First-principles data

Ba3 O9 Sn2 Zr1 (P4/mmm) / DFT (PBEsol) / average electron effective mass 0.25 m_0
N8 Nb7 Zr1 (Pmmm) / DFT (PBEsol) / DOS near E<sub>F</sub> (about ±0.4 eV) 0.457 states/eV per atom